First-principles data

Within r2SCAN with a full core hole, an O atom (neighbours Ga at 1.83 Å (which has 4 O), Zn at 1.98 Å (4 O), In at 2.08 Å (5 O)) in InGaZnO₄ quenched into the amorphous state at 270 K ps⁻¹ (1 eV broadening applied, energies calibrated with the experimental ZnO peak, for defect-free quenched realization 8 after reorganising to a lower-energy structure) (remark: not checked against measurements; a learned potential made the glass) is found to have a peak cross-section of the O K-edge absorption (1st of 3 peaks) of 1.27 Mb, a peak cross-section of the O K-edge absorption (2nd of 3 peaks) of 0.65 Mb and a peak cross-section of the O K-edge absorption (3rd of 3 peaks) of 0.56 Mb.